Computed values

When Co2AgCu2 in P3m1 is calculated with PBEsol, the density of electronic states g(E) within roughly 0.4 eV on either side of the Fermi level is 0.733 states/eV per atom, the spin polarization ratio near the Fermi energy is -50.53 % and the maximum site-projected spin moment is 1.668 μ_B.

When the (001) Ti2Ge surface in I4/mmm (slab thickness = 14.3 Å) is calculated with r2SCAN+SOC, the density of electronic states g(E) within roughly 0.2 eV on either side of the Fermi level is 1.083 states/eV per atom.

When Rb2KNaCu2As2 in Pm is calculated with r²SCAN, the bulk elastic modulus is 20 GPa.

We ran HSE06 on In3Al2As3Sb2 in Imm2 and found that its calculated band gap E_g is 0.8 eV.

When the neutral Ge vacancy (V_Ge) (site 1 of 3) in La2Pt3InGe4 in P-4m2 (calculated in a cell of 30 atoms) is calculated with HSE06, the density of electronic states g(E) within roughly 0.4 eV on either side of the Fermi level is 0.297 states/eV per atom.

When a neutral O vacancy (site 2 of 3) in BaSO4 in Pnma (48-atom cell) is calculated with HSE06, the calculated largest energy gap near the Fermi level is 6.779 eV and the calculated ε(lowest unoccupied) − ε(highest occupied) is 6.779 eV.

When W substituting for Sc in ScTe2 in C2/m (1 in 10) is calculated with PBEsol, the density of electronic states g(E) within roughly 0.4 eV on either side of the Fermi level is 0.338 states/eV per atom.

We ran PBEsol on a neutral Ge vacancy (site 1 of 2) in a sheet of SnGeSe2 (32-atom cell) (remark: doubtful) and found that its total magnetic moment per cell is 0.482 μ_B and its maximum site-projected spin moment is 0.091 μ_B.

When neutral Zr on the Co site (Zr_Co) in Zr2Co6B in Fm-3m (calculated in a cell of 36 atoms) is calculated with r2SCAN+rVV10, the density of electronic states g(E) within roughly 0.4 eV on either side of the Fermi level is 0.455 states/eV per atom, the spin polarization ratio near the Fermi energy is -25.29 %, the total magnetic moment per cell is 11.43 μ_B and the maximum site-projected spin moment is 1.051 μ_B.

When BaSbP2 in C2/m is calculated with r²SCAN, the density of electronic states g(E) within roughly 0.4 eV on either side of the Fermi level is 0.067 states/eV per atom.

When the neutral F vacancy (V_F) in Cs2CdNiF6 in Fm-3m (calculated in a cell of 30 atoms) is calculated with r2SCAN+rVV10 (remark: not the ground state), the total magnetic moment per cell is 5 μ_B and the maximum site-projected spin moment is 1.756 μ_B.

When substitutional F on the O site (F_O) in BaRuO3 (barium ruthenium trioxide) in P63mc (F doping level: 16.7%) is calculated with r²SCAN, the density of electronic states g(E) within roughly 0.4 eV on either side of the Fermi level is 0.491 states/eV per atom.